Cleavage through a sheet of interstitial F in the (111) plane of Rh (Fm-3m) (4.0 F per nm² or 1 per 4 primitive cells of the plane, neutral cell, cut between atomic planes 2.19 Å apart) was studied in DFT (r2SCAN) (remark: r2SCAN probably overstates the clean faces' magnetism), where its unrelaxed E_sep (opening δ = 0.25 Å) equals 0.251 J/m², its unrelaxed E_sep (opening δ = 0.38 Å) equals 0.475 J/m², its unrelaxed E_sep (opening δ = 0.45 Å) equals 0.598 J/m², its unrelaxed E_sep (opening δ = 0.65 Å) equals 0.922 J/m², its unrelaxed E_sep (opening δ = 0.9 Å) equals 1.253 J/m² and its unrelaxed E_sep (opening δ = 1.4 Å) equals 1.690 J/m².